DFT results

At the DFT (PBEsol) level, BaSrTi₂O₆ in R3m (+0.75% (0001) biaxial strain) shows an E_strained − E_unstrained of 1.342 meV per atom and an average in-plane normal stress (+ tensile, − compressive) of 2.556 GPa.
According to PET-OMat-S (machine-learned potential), Ga₂Al₃As₄Sb in R3m ((101̄0) biaxial strain, ε_∥ = +3.6%, ε_⊥ = 0) has an E_strained − E_unstrained of 26.96 meV per atom and an average in-plane normal stress (+ tensile, − compressive) of 4.413 GPa.
At the DFT (PBE) level, InGa₂Al₂Sb₅ in R3m (-1% (0001) biaxial strain) shows an E_strained − E_unstrained of 2.044 meV per atom and an average in-plane normal stress (+ tensile, − compressive) of -1.030 GPa.
At the SevenNet-0 (machine-learned potential) level, B20 FeSi (ε_[111] = -3%, uniaxial) shows an E_strained − E_unstrained of 5.811 meV per atom and a uniaxial stress σ (positive in tension) of -5.648 GPa.
According to SevenNet-l3i5 (machine-learned potential), CoNi₄Si₁₀ in I4/mmm (-3% [100] uniaxial strain, lateral dimensions fixed) has an E_strained − E_unstrained of 7.869 meV per atom and a uniaxial stress σ (positive in tension) of -6.558 GPa.
According to DFT (PBEsol), In2PAs in P-4m2 (+1.6% biaxial strain in the (110) plane, other dimensions held) has an E_strained − E_unstrained of 4.537 meV per atom and an average in-plane normal stress (+ tensile, − compressive) of 1.936 GPa.
At the DFT (PBE) level, Sn₃PtS₈ in R3̄m (+0.8% (0001) biaxial strain) shows an E_strained − E_unstrained of 0.627 meV per atom and an average in-plane normal stress (+ tensile, − compressive) of 0.662 GPa.
According to PET-MAD-S 1.6+D3(BJ) (machine-learned potential), ScGaAlN3 in Imm2 (+2% biaxial strain in the (001) plane) has an E_strained − E_unstrained of 12.88 meV per atom and an average in-plane normal stress (+ tensile, − compressive) of 10.39 GPa.
At the non-SCC DFTB (tight binding) level, SiO₂ in Cmcm ((100) biaxial strain, ε_∥ = +1%, ε_⊥ = 0) shows an E_strained − E_unstrained of 3.368 meV per atom and an average in-plane normal stress (+ tensile, − compressive) of 2.966 GPa.
At the PET-MAD-S 1.6 (machine-learned potential) level, Sn5GeSi10 in P2 (+2% biaxial strain in the (100) plane, other dimensions held) shows an E_strained − E_unstrained of 8.927 meV per atom and an average in-plane normal stress (+ tensile, − compressive) of 2.796 GPa.
At the DFT (PBEsol) level, Hg₆SeTe₅ in P3m1 ([11̄00], [0001] shear strain component = +3.6%) shows an E_strained − E_unstrained of 1.626 meV per atom and a shearing stress of 0.429 GPa.
At the GFN1-xTB (tight binding) level, zinc-blende AlP (-2% (110) biaxial strain) shows an E_strained − E_unstrained of 7.817 meV per atom and an average in-plane normal stress (+ tensile, − compressive) of -2.971 GPa.